uncovered (111) face of aluminum, surface Al atom (bonded to 9 Al, and to Al of the adsorbate; 0.1 Å above the adsorbate-free surface's top heavy atom) beside the adsorbed product of the step AlMe3 → AlMe2* + Me*, surface coverage 0.91 nm⁻² | r2SCAN ΔSCF on r2SCAN+rVV10 geometries (remark: its lab check passed, but had no case like this; the product may have lower forms) | Al 2p3/2 binding energy (referenced to the Fermi level, calibrated to one measured line): 72.45 eV | ΔEB(Al 2p3/2) relative to the substrate line: -0.20 eV | initial-state component of the Al 2p3/2 binding energy shift with respect to the substrate line: -0.18 eV | Al 2p3/2 core-level shift from the substrate line (final-state part only): -0.02 eV